Crystal & Space group & expt. & Method & Result \\
\hline
TmCuAl & P-62m, No. 189 & - & r²SCAN & theoretical density 7.90 g cm⁻³; energy relative to competing phases -66 meV/atom; DOS at the Fermi level 0.56 per eV per atom \\
V6GaSn & Pm-3, No. 200 & - & r²SCAN & theoretical density 6.86 g cm⁻³; energy relative to competing phases 35 meV/atom; energy of cohesion 4.44 eV atom⁻¹; DOS at the Fermi level 0.83 per eV per atom \\
Mg2SnGeN4 & Pc & - & r²SCAN & theoretical density 4.80 g cm⁻³; energy relative to competing phases 6 meV/atom; energy of cohesion 4.31 eV atom⁻¹ \\
Mg2CdZnSe4 & I-42m, No. 121 & - & r²SCAN & theoretical density 4.34 g cm⁻³; energy relative to competing phases 10 meV/atom; energy of cohesion 3.14 eV atom⁻¹ \\
Zr2SnO5 & Pmmn & - & r²SCAN & theoretical density 5.91 g cm⁻³; energy relative to competing phases 209 meV/atom; energy of cohesion 6.55 eV atom⁻¹ \\
CaAl4 & I4/mmm, No. 139 & CaAl4 (phase not stated): density 2.33 g/cm³ (X-ray density) & r2SCAN+rVV10 & theoretical density 2.35 g cm⁻³; energy relative to competing phases 8 meV/atom; energy of cohesion 3.65 eV atom⁻¹; DOS at the Fermi level 0.29 per eV per atom \\
KYMg17 & R3m, No. 160 & - & r²SCAN & theoretical density 1.88 g cm⁻³; energy relative to competing phases 46 meV/atom; energy of cohesion 1.77 eV atom⁻¹; DOS at the Fermi level 0.43 per eV per atom \\
scheelite-type NaTcO4 & - & - & r2SCAN+rVV10 & theoretical density 3.88 g cm⁻³; energy relative to competing phases -149 meV/atom; energy of cohesion 4.98 eV atom⁻¹ \\
La2Rh4SnSb3 & P4mm, No. 99 & - & r²SCAN & theoretical density 8.90 g cm⁻³; energy relative to competing phases 30 meV/atom; energy of cohesion 4.95 eV atom⁻¹; DOS at the Fermi level 0.57 per eV per atom \\
BaZnO2 & Cmcm, No. 63 & - & r²SCAN & theoretical density 6.28 g cm⁻³; energy relative to competing phases 6 meV/atom; energy of cohesion 4.53 eV atom⁻¹ \\
ScVSi & P4/nmm, No. 129 & - & r²SCAN & theoretical density 4.14 g cm⁻³; energy relative to competing phases 2 meV/atom; energy of cohesion 5.14 eV atom⁻¹; DOS at the Fermi level 0.50 per eV per atom \\
LiPuBi & Pnma & - & r²SCAN & theoretical density 10.07 g cm⁻³; energy relative to competing phases -16 meV/atom; energy of cohesion 3.08 eV atom⁻¹ \\
Ti3Ta2C4 & C2/m, No. 12 & - & r²SCAN & theoretical density 8.72 g cm⁻³; energy relative to competing phases 18 meV/atom; energy of cohesion 7.60 eV atom⁻¹; DOS at the Fermi level 0.33 per eV per atom \\
La2CdO2Se2 & P42/nmc, No. 137 & density 6.239 g/cm³ (tetragonal, calculated from lattice parameters) & r2SCAN+rVV10 & theoretical density 6.27 g cm⁻³; energy relative to competing phases -21 meV/atom; energy of cohesion 5.66 eV atom⁻¹ \\
Y2AlVO6 & P21/c, No. 14 & - & r²SCAN & theoretical density 5.44 g cm⁻³; energy relative to competing phases 10 meV/atom; energy of cohesion 6.80 eV atom⁻¹ \\
NiGa5 & I4/mcm & - & PBEsol & theoretical density 7.23 g cm⁻³; energy relative to competing phases -4 meV/atom; DOS at the Fermi level 0.22 per eV per atom \\
Hf24GaGe15 & Imm2, No. 44 & - & r²SCAN & theoretical density 12.05 g cm⁻³; energy relative to competing phases 3 meV/atom; energy of cohesion 6.09 eV atom⁻¹; DOS at the Fermi level 0.64 per eV per atom \\
LaCoN3 & C2/m, No. 12 & - & r²SCAN & theoretical density 5.07 g cm⁻³; energy relative to competing phases 36 meV/atom; energy of cohesion 5.21 eV atom⁻¹ \\
Sc4AgAlSi4 & P4/m, No. 83 & - & r²SCAN & theoretical density 4.03 g cm⁻³; energy relative to competing phases 9 meV/atom; energy of cohesion 4.84 eV atom⁻¹; DOS at the Fermi level 0.29 per eV per atom \\
Ta3NbV4O20 & Pm & - & r²SCAN & theoretical density 4.18 g cm⁻³; energy relative to competing phases 0 meV/atom; energy of cohesion 6.56 eV atom⁻¹ \\
ordered Mg0.5Hg0.5Te & P-4m2, No. 115 & - & r2SCAN+rVV10 & theoretical density 5.86 g cm⁻³; energy relative to competing phases 15 meV/atom; energy of cohesion 2.47 eV atom⁻¹ \\
KAg3Te2 & C2/m, No. 12 & - & r2SCAN+rVV10 & theoretical density 6.32 g cm⁻³; energy relative to competing phases -4 meV/atom; energy of cohesion 3.01 eV atom⁻¹ \\
MnCuAl2 & P4/mmm, No. 123 & - & r²SCAN & theoretical density 5.37 g cm⁻³; energy relative to competing phases -2 meV/atom; energy of cohesion 3.86 eV atom⁻¹; DOS at the Fermi level 0.30 per eV per atom \\
La5Si3 & P63/mcm & La5Si3 (I4/mcm): density 5.828 g/cm³ (X-ray) & r2SCAN+rVV10 & theoretical density 5.43 g cm⁻³; energy relative to competing phases 41 meV/atom; energy of cohesion 5.10 eV atom⁻¹; DOS at the Fermi level 0.69 per eV per atom \\
Mg8Mn3O11 & R-3m, No. 166 & - & r2SCAN+U+rVV10 & theoretical density 4.17 g cm⁻³; energy relative to competing phases 14 meV/atom \\
clinopyroxene NaScGe2O6 & - & - & r²SCAN & theoretical density 4.13 g cm⁻³; energy relative to competing phases -29 meV/atom; energy of cohesion 5.42 eV atom⁻¹ \\
KV3O8 & P21/m, No. 11 & - & r2SCAN+rVV10 & theoretical density 3.46 g cm⁻³; energy relative to competing phases -8 meV/atom; energy of cohesion 5.77 eV atom⁻¹ \\
K6Zn4O6(O2) & P-1, No. 2 & - & r²SCAN & theoretical density 3.15 g cm⁻³; energy relative to competing phases 84 meV/atom; energy of cohesion 3.26 eV atom⁻¹ \\
Cu8AuGa7O16 & P1, No. 1 & - & r²SCAN & theoretical density 6.03 g cm⁻³; energy relative to competing phases 185 meV/atom; energy of cohesion 4.35 eV atom⁻¹ \\
NaLi2Sb & Fm-3m, No. 225 & - & r2SCAN+rVV10 & theoretical density 3.38 g cm⁻³; energy relative to competing phases -15 meV/atom; energy of cohesion 2.49 eV atom⁻¹ \\
LiAlSe2 & Pna21, No. 33 & - & r²SCAN & theoretical density 3.42 g cm⁻³; energy relative to competing phases -101 meV/atom; energy of cohesion 3.82 eV atom⁻¹ \\
Th2C2Se & C2/c, No. 15 & - & r²SCAN & theoretical density 9.36 g cm⁻³; energy relative to competing phases -97 meV/atom; energy of cohesion 7.04 eV atom⁻¹; DOS at the Fermi level 0.31 per eV per atom \\